formula  symmetry  system  theory  remark  result
La2Ni3  Cmce  -  vdW-DF  -  calculated energy band gap 0.00 eV
LaRuIrB2  I-4m2  Mn substituting for Ru, 11.1% Mn  r²SCAN+SOC  -  N(E) within ~0.4 eV of EF 0.385 states/eV per atom
Cu₂Pt₃Fe  Cmmm  (010) slab, 17.5-Å-thick slab  r2SCAN  -  magnetization M 0.74 μB/atom
RbKCaH4  I4mm  neutral H vacancy (site 3 of 3), 35-atom cell, from the pure elements  SCAN+rVV10  doubtful: it includes the strain energy of another functional's geometry  defect formation energy 1.37 eV
In3Ga3N4As2  P3m1  neutral As-on-Ga antisite (site 2 of 3), 36-atom cell, from the pure elements  r2SCAN  -  defect formation energy 2.25 eV
CuAu₁₄Ge  Amm2  neutral copper-on-gold antisite (CuAu) (site 2 of 7), 32-atom simulation cell, with respect to the elemental phases  PBEsol  -  defect formation energy 0.09 eV
AlCa₂Si  Amm2  (010) slab, 6.6-Å-thick slab  PET-OMat-S (machine-learned potential)  -  specific surface energy 0.78 J/m2
Cu2CrSe4  P-42m  sheet, 1 layer  HSE06  -  calculated Eg (direct) 1.390 eV